First-principles data

An O atom (neighbours In at 2.08 Å (which has 5 O), In at 2.17 Å (5 O), In at 2.19 Å (5 O), Zn at 2.25 Å (5 O); 2.54 Å from the defect) at an O vacancy (charge +1; the missing O was bonded to 3 In and 1 Ga; nearest metals In at 2.1 Å, In at 2.3 Å, Ga at 2.3 Å, In at 2.5 Å and Ga at 3.4 Å) in amorphous InGaZnO4 was studied in r2SCAN (remark: a learned potential made the glass; it may ionize in a larger cell; this form is never the stable one in HSE06), where its atomic s spin population ρ_s in the PAW sphere equals 0.007 electrons and its p component of the local spin magnetization in the PAW sphere equals 0.021 electrons.